{"compound": "subsurface sulfur occupying an interstitial position in Ta(110)", "system": "1.6 S atoms/nm², most stable site 2.15 to 4.3 Å deep", "method": "rev-vdW-DF2", "signed vertical distance of S above the clean slab's top atoms [Å]": -3.34, "shortest d(S–Ta) [Å]": 2.25, "net Bader charge of S [e]": -1.50}
{"compound": "subsurface sulfur occupying an interstitial position in Rh(100)", "system": "1.7 S atoms/nm², most stable site 2.15 to 4.3 Å deep", "method": "rev-vdW-DF2", "signed vertical distance of S above the clean slab's top atoms [Å]": -2.76, "shortest d(S–Rh) [Å]": 2.12, "net Bader charge of S [e]": -0.17}